{"compound": "ZnPd2In", "space_group": "P4/mmm", "method": "PBEsol", "formation energy per atom [eV per atom]": -0.52}
{"compound": "Cd2Zn2SeTe3", "space_group": "Pmm2", "method": "PET-OMat-S+D3(BJ) (machine-learned potential)", "formation energy per atom [eV per atom]": -0.41}
{"compound": "monoclinic MgAgAlSe3", "space_group": "Cc, #9", "method": "BEEF-vdW", "remark": "doubtful: it includes the strain energy of another functional's geometry", "formation energy per atom [eV per atom]": -0.82}
{"compound": "triclinic Ba2LaRuO6", "space_group": "P-1, #2", "method": "MACE-MPA-0+D3(BJ) (machine-learned potential)", "formation energy per atom [eV per atom]": -2.60}